- Li2SnS2O (P1, #1): DFT-PBEsol avg. distance from S to its 4 NNs 2.439 angstrom
- Cu2HgSnSe2S2 (Fmm2, #42): DFT-r2SCAN avg. distance from S to its 4 NNs 2.417 angstrom
- Cu2CdSiTe3S (Pc, #7): DFT-HSE06 avg. distance from S to its 4 NNs 2.363 angstrom, avg. distance from Te to its 4 NNs 2.643 angstrom
- Cd8O2SeS5 (Pm, #6): DFT-HSE06 avg. distance from S to its 4 NNs 2.552 angstrom, avg. distance from Se to its 4 NNs 2.656 angstrom
- Cu4Bi4Hf2O8SeS3 (Amm2, #38): DFT-r2SCAN avg. distance from S to its 4 NNs 2.382 angstrom
- Ag2CdGeTeS3 (P1, #1): DFT-HSE06 avg. distance from S to its 4 NNs 2.503 angstrom
- ordered Cu2GeSe0.5S2.5 (P1, #1): DFT-r2SCAN avg. distance from S to its 4 NNs 2.287 angstrom
- ordered Cu2MgSi0.5Ge0.5Se1.5S2.5 (Cm, #8): DFT-HSE06 avg. distance from S to its 4 NNs 2.328 angstrom, avg. distance from Se to its 4 NNs 2.443 angstrom